Simulation summary

1. CaRu2Zn2B (P4/mmm), neutral B vacancy (V_B), simulation box of 24 atoms: r2SCAN density of states within about 0.4 eV of the Fermi energy 0.792 states/eV per atom
2. PbCdI4 (C2/m), In substitutional on Cd (In_Cd), site fraction 1/6: r2SCAN+D3(BJ) substitution energy 0.67 eV
3. CuGe2P3 (Cc), (010) surface, 17.0 Å film: HSEsol calculated band gap 0.24 eV; vs observed: bulk CuGe2P3 (phase not stated): band gap = 0.9 eV (298 K)
4. RbAuCdS2 (Pcca): PBEsol E_f -0.70 eV/atom
5. BaSe2S (P-421m), (100) facet, thickness t = 14.1 Å: HSE06 EA 3.65 eV
6. CaC2N2S2 (C2/c), Y substitutional on Ca (Y_Ca), dopant: Y, 25%: r2SCAN a-axis length 9.757 Å, lattice constant b 6.359 Å, c lattice constant 7.673 Å, mean distance between the dopant and its 4 nearest neighbours 2.409 Å, ΔV_atom/V_atom -1.813 %
7. Ag2HgGeSe3Te (Cm), (010) facet, thickness t = 8.4 Å: HSE06 ionisation energy 6.22 eV
8. BaCa2Mg2Sn2 (R-3m): HSE06 calculated band gap 0.00 eV